DFT results

[r2SCAN+rVV10 on rescaled r2SCAN geometries] Hf in P63/mmc, bound vacancy–oxygen pair, O coordinated by 5 Hf, vacancy formation energy included, O from H2O releasing H2 (remark: not checked against measurements; a site further from the vacancy may bind it more): E_sol (no ZPE) = -1.06 eV, heat of solution with the ZPE correction calculated in r2SCAN = -1.29 eV
[r2SCAN+rVV10] hydrogenated amorphous silicon carbonitride (SiCN:H) with 21% H (modelled as Si46N32C26H28), one He atom, at one cell's lowest site, centred 2.37 Å from the nearest atom of the undisturbed glass, closest contact He to H 2.39 Å (remark: not checked against measurements; the glass is a bond-switching model): binding energy of the dissolved species in the host (free gas as zero, negative if bound) = -0.01 eV, change in zero-point energy on dissolution = 0.02 eV
[PBE0-D3(BJ) on r2SCAN+rVV10 geometries] glassy SiO2 of low density, one Cl2 molecule, energetically preferred site in one glass model, centered 3.26 Å from the nearest atom of the unperturbed network, closest approach Cl–O at 2.95 Å (remark: not checked against measurements; the glass is a bond-switching model): binding energy of the dissolved species in the host (free gas as zero, negative if bound) = -0.50 eV
[r2SCAN meta-GGA] W2N in I41/amd, Cu_W (remark: not checked against measurements; the host's order may not be its lowest; the ideal crystal is unstable in this method): E_sol(Cu), μ_Cu = E_bulk(Cu), μ_W = E_bulk(W) = 0.41 eV
[r2SCAN meta-GGA] ZrN in Fm-3m, Mn_N, element-rich limits at μ_i = μ_i(pure element) or where a vacancy formation energy reaches zero, other compounds neglected (remark: not checked against measurements): solution energy of Mn under Zr-rich conditions, relative to bulk Mn = 4.13 eV, solution energy of Mn under N-rich conditions, relative to bulk Mn = 6.35 eV
[optB86b-vdW on r2SCAN geometries] TiAlN2 in I41/amd, Ni_Ti, atomically ordered alloy (remark: not checked against measurements): E_sol(Ni), μ_Ni = E_bulk(Ni), μ_Ti = E_bulk(Ti) = 4.23 eV
[r2SCAN meta-GGA] Hf interstitial in a-Ta2N, relaxation started from the biggest holes in the network, averaged over sites (remark: not checked against measurements; a learned potential made the glass; the glass settled further at some sites): solution energy relative to bulk Hf = -0.61 eV
[r2SCAN meta-GGA] additional Al atom in BPSG containing three B and two P atoms for every 14 Si atoms, net charge +1, Fermi energy at midgap, cell average over ground-state sites (remark: not checked against measurements; the glass is a bond-switching model): solution energy relative to bulk Al = -1.87 eV, E_sol vs. isolated Al atom = -5.46 eV
[RPBE on r2SCAN geometries] MoC in P-6m2, Co_i (remark: not checked against measurements): solution energy of Co relative to bulk Co = 5.13 eV
[RPBE on rescaled r2SCAN geometries] Ni3Al in Pm-3m, O_i, most favorable position, O surrounded by 4 Ni and 2 Al atoms, supplied by H2O decomposition with H2 evolution (remark: not checked against measurements; run without spin, though r2SCAN would give the crystal moments): E_sol (no ZPE) = 2.39 eV, heat of solution with the ZPE correction calculated in r2SCAN = 2.18 eV
[r2SCAN meta-GGA] extra Ge atom in amorphous fluorosilicate glass (SiOF) with 7% F, net charge +1, Fermi energy at midgap, cell average over ground-state sites (remark: not checked against measurements; the glass is a bond-switching model): solution energy relative to bulk Ge = 3.02 eV, E_sol vs. isolated Ge atom = -0.85 eV
[PBEsol on r2SCAN geometries] interstitial Rh solute atom in hydrogenated amorphous silicon carbonitride SiCN:H (39% H), net charge +3, Fermi energy at midgap, cell average over ground-state sites (remark: not checked against measurements; the glass is a bond-switching model): solution energy relative to bulk Rh = 6.61 eV, E_sol vs. isolated Rh atom = -0.07 eV